Computed values

compound & case & method & remark & reverse activation barrier from the separately adsorbed products [eV] \\
\hline
reaction NH$_{3}$* + Cl* → NH$_{2}$* + HCl* on Mo(110) precovered with 8.9 Cl per nm² & lateral cell area: 1.12 nm² & RPBE//rev-vdW-DF2 & the barrier may be too high, as the path starts above the reactants' lowest state; the layer rearranges into a higher form than its reference, and a lower one may exist & 0.84 \\